r2SCAN+rVV10 run on La6MoO12 (space group R-3, rhombohedral) finished: bulk elastic modulus = 134 GPa
r2SCAN+rVV10 run on rankinite (tricalcium disilicate) finished: density = 3.02 g/cm³, formation energy with respect to competing phases = 5 meV/atom, crystal binding energy relative to isolated atoms = 6.37 eV/atom [experimental value: density = 2.96 g/cm³ (rankinite)]
r2SCAN run on LiCdGe (space group P2_1/c, monoclinic), (010) surface plane finished: vacuum work function = 3.74 eV
HSE06 run on IrSbSe4 (space group C2/m, monoclinic) finished: calculated electronic band gap = 1.22 eV
r2SCAN+rVV10 run on melilite-type Ba2ZnGe2O7 finished: density = 5.14 g/cm³, formation energy with respect to competing phases = -26 meV/atom, crystal binding energy relative to isolated atoms = 5.24 eV/atom
HSE06 run on Pb3SnTe4 (space group R-3m, rhombohedral) finished: calculated lowest direct bandgap = 0.89 eV, calculated fundamental gap including spin–orbit effects = 0.12 eV
r2SCAN run on AgTaN2 (space group I-42d), (213) surface (remark: may be polar) finished: surface energy = 1.87 J m-2
r2SCAN run on WNiP (space group P-62m) finished: formation energy per atom = -0.35 eV/atom
r2SCAN+rVV10 run on Hg8Cd7MoTe8S8 (space group P1, triclinic) finished: density = 6.60 g/cm³, crystal binding energy relative to isolated atoms = 2.37 eV/atom
r2SCAN run on Sb4Te2SeS3 (space group Pmc21) finished: high-frequency dielectric constant ε∞ (r2SCAN) = 17.46
HSE06 run on Lu8CoGe3O20 (space group P1, triclinic) finished: calculated electronic band gap = 3.08 eV
r2SCAN run on U2ScNi9 (space group R3m, rhombohedral) finished: signed spin polarisation of the current (majority +, minority −) = 0.00 %, ωp,min over all directions = 1.02 eV, maximum plasma frequency over all directions = 1.07 eV, ρ × λ = 43.0 10⁻¹⁶ Ω m², resistivity–mean free path product along the most favorable axis = 41.1 10⁻¹⁶ Ω m², ρλ figure of merit along the least favorable axis = 47.5 10⁻¹⁶ Ω m²
r2SCAN run on Sc4AgAlSi4 (space group P4/m, tetragonal), (210) surface plane finished: surface energy = 1.53 J m-2
r2SCAN+U+rVV10 run on HgNi2O4 (space group I4_1/amd, tetragonal), (001) surface plane finished: surface energy = 1.01 J m-2
r2SCAN+rVV10 run on Zr3TlS (space group Cmcm, orthorhombic), (130) surface plane finished: surface energy = 1.32 J m-2
r2SCAN run on scandium zirconate (space group R-3, rhombohedral) finished: total magnetic moment per atom = 0.00 Bohr magnetons per atom